Simulation summary

fcc Ru
functional: LDA (VWN)
remark: doubtful: it includes the strain energy of another functional's geometry
energy relative to the hcp structure: 118.9 meV/atom

hcp Zn, starting from the Cmcm structure
functional: MACE-MPA-0 (machine-learned potential)
energy relative to the hcp structure: 0.00 meV/atom